Computed values

bare WC(0001), ending in W, ordered monolayer of the thiol C12H26S (R-SH → RS* + ½ H2, R = dodecyl), Γ = 3.9 molecules nm⁻², 2/cell / rev-vdW-DF2 / total number of gauche linkages in the tails 0 per cell / average number of bonds between adsorbate and surface, Nb 3 per molecule / mean molecule–substrate sulfur–tungsten bond distance 2.51 Å
wurtzite CdSe, substitutional vanadium on the cadmium site / DD-RSH-CAM (remark: this method missed its lab check on levels) / PL band width W(300 K) for hole capture by the 0 state 0.40 eV
reaction MoCp(CO)2(NO)* → MoCp(CO)2* + NO* on Mo(321) precovered with 1.8 (Cp) per nm², periodic surface cell of 1.67 square nanometres / rev-vdW-DF2 (remark: this method missed its lab check on clean surfaces' barriers; an adsorbed state may be short-lived; the saddle has no imaginary mode on a rigid slab) / Ea from the adsorbed reactant 1.02 eV
pristine Pt(111), surface Pt atom (bonded to 9 Pt, and to C and Co of the adsorbate; 0.2 Å above the adsorbate-free surface's top heavy atom) beside the adsorbed product of the step Co(C5H5)(CO)* → Co(C5H5)* + CO* (earlier: CoCp(CO)2 dissociates at its bond to CO), surface concentration Γ = 0.94 nm⁻² / RPBE ΔSCF on r2SCAN+rVV10 geometries (remark: its lab check passed, but had no case like this; the program warned about the relaxation's electronic state; the product may have lower forms) / binding energy of the Pt 4f7/2 photoemission line (zero at the Fermi level, calibrated using one measured line) 71.36 eV / Pt 4f7/2 CLS relative to the substrate component 0.30 eV
gas-phase dissociative electron attachment e⁻ + SiCl2(OSiMe3) → SiCl2 + OSiMe3⁻ / CCSD(T)//ωB97X-D3(BJ) (remark: not checked against measurements) / thermochemical onset at 0 K 0.89 eV
regular Hf–O bond near the a-HfO2/monolayer WSe2 interface, 2.4 Å into the amorphous HfO2 from interface 1, total charge 0, reaction: Hf-O + HF → Hf-F + H-O / r2SCAN+rVV10 + transition-state theory with a kT/h prefactor (remark: one path at one site in one model; not checked against measurements) / log10(k_forward [s⁻¹]), ZPE included, at 125 °C -0.1 / log10(k_forward [s⁻¹]), ZPE included, at 400 °C 5.5 / log10(k_rev/s⁻¹) with zero-point energy correction at 125 °C -4.0 / log10(k_rev/s⁻¹) with zero-point energy correction at 400 °C 3.1
product complex of the gas-phase protolysis Ni(EtCp)2 + CH3OH → Ni(CH3O)(EtCp) + EtCpH, triplet; EtCpH: 1-ethylcyclopentadiene / ωB97X-D3(BJ) / S − S(separated reactants) at 298 K and 1 bar -151.2 J/(mol K) / Σq_Hirshfeld (atoms of reactant 1) 0.25 e / spin density summed over the first reactant's atoms 1.81
bulk Y2O3 [Ia-3], etch reaction 1/2 Y2O3(s) + 3 HCl(g) + en(g) → YCl3(en)(g) + 1.5 H2O(g) (en = ethylenediamine) / ωB97M-V//r2SCAN+rVV10 (remark: only r2SCAN+rVV10 has a lab check's verdict) / overall reaction energy, normalized per atom removed -1.15 eV
alpha-quartz SiO2 [P3_221], carbon–hafnium complex (C_Si–Hf_Si), charge +1, spin 1/2, about C1 symmetry, nucleus: Si with 4 O at 1.59 to 1.68 Å, 1.68 Å from the atom with the most spin / PBEsol on HSE06 geometries (remark: the isotropic part lacks core polarization) / isotropic part of the ²⁹Si hyperfine tensor 36.6 MHz / A_dip(²⁹Si) (A∥ = A_iso + 2A_dip) -0.79 MHz
amorphous In-Ga oxide (In:Ga = 1:5), O atom (bonded to 3 Ga; 3.76 Å from the defect) at interstitial H (charge -1; as a hydroxyl; nearest metals Ga at 2.6 Å, In at 2.7 Å, Ga at 2.8 Å, Ga at 2.9 Å and Ga at 3.2 Å) / HSE06 on r2SCAN geometries (remark: such values missed their lab check; a learned potential made the glass; metals trap two of the electrons, and in HSE06 such forms are almost never as stable as charge +1; includes a lasting rearrangement of the glass; the sign means little, as η is near 1) / ¹⁷O quadrupole coupling constant (C_Q) 4.58 MHz
pristine W(110), F atom (bonded to H, and to W of the surface) of intact adsorbed HF, surface concentration Γ = 0.88 nm⁻² / r2SCAN on r2SCAN+rVV10 geometries (remark: at best metastable, as a reacted form is lower) / Q_Bader of F (ground state) -0.84 e / final-state partial charge on F from Bader analysis, including the charge of the core hole -0.21 e / Bader electrons gained by the adsorbate upon core-hole creation (overestimates the charge transfer) 0.61
Ta2N [P-31m], V migration by the vacancy mechanism, on Ta's site, paired with a vacancy of Ta / RPBE on r2SCAN geometries (remark: not checked against measurements; activation energies built on it missed their lab check) / migration barrier within the (001) plane 3.40 eV / upper bound on the 3D migration barrier 3.73 eV / E_saddle,max (solute hops) − E_min (solute–vacancy pair) 2.80 eV
diffusion of the interstitial N along the (101) twin boundary in C54 TiSi2, lattice parameters labelled so that a < b < c / r²SCAN (remark: not checked against measurements) / migration barrier Em, [010] direction 1.71 eV / migration barrier Em, [-101] direction 1.61 eV / lowest activation energy for migration along the boundary minus that in the bulk 0.68 eV / migration barrier in the easiest direction minus the bulk's, plus the segregation energy 0.21 eV
amorphous phase of In-Ga-Zn-O with 3:2:1 cation stoichiometry, O atom (neighbours Ga at 1.91 Å (which has 5 O), Zn at 1.97 Å (4 O), Ga at 1.98 Å (4 O), In at 2.23 Å (6 O); 2.34 Å from the defect) at an O vacancy (charge 0; the missing O was bonded to 1 In, 2 Ga and 1 Zn; nearest metals In at 1.6 Å, Ga at 1.6 Å, Ga at 2.7 Å, Zn at 3.1 Å and Ga at 3.2 Å), broadening width 1 eV, energies corrected to reproduce the experimental peak in ZnO / r2SCAN with a full core hole (remark: not checked against measurements; a learned potential made the glass; the structure isn't a minimum in HSE06) / O K-edge σ_abs at peak 1 of 3 1.22 Mb / absolute height of the 2nd of 3 peaks in the oxygen K-edge absorption spectrum 0.75 Mb / peak absorption cross section σ_peak at the oxygen K edge (3rd peak out of 3) 0.84 Mb
O vacancy with added N near the interface of monoclinic HfO2(001) on amorphous SiO2, located in the monoclinic-phase HfO2, 0.8 Å off interface #2 / HSE (remark: one site in one model; this method missed its lab check) / Fermi contact coupling of 14N at the atom carrying the most spin, charge state 0 27.5 MHz
a Si dangling bond (backed by three O) with Al in place of the Si near the interface of SiO2 on Si0.75Ge0.25(001) strained to Si, 3.6 Å into the amorphous SiO2 from interface 2 / HISS (remark: one site in one model; shallow levels aren't counted) / equilibrium defect charge state across the full band gap of Si0.75Ge0.25 0.00 e